Simulation summary

1. silicon disulfide (C222_1): rev-vdW-DF2 mean electron effective mass 1.11 electron masses
2. CaTiN2 (P3m1): DFT (r2SCAN) mean electron effective mass 2.25 electron masses